Computed values

When MnCr2SiSe6 (R3, rhombohedral) (-2% biaxial strain parallel to (0001)) is calculated with MS-PBEl, the maximum site-projected spin moment is 4.336 μB.
We ran DFT (LDA) on Ga2S2Te (R-3m, rhombohedral) (biaxially strained by -3% in the (0001) plane, cell otherwise fixed) and found that its density of states within about 0.2 eV of the Fermi energy is 0.252 states/eV per atom, its strain energy per atom is 23.03 meV atom⁻¹ and its average in-plane stress (tensile positive) is -6.219 GPa.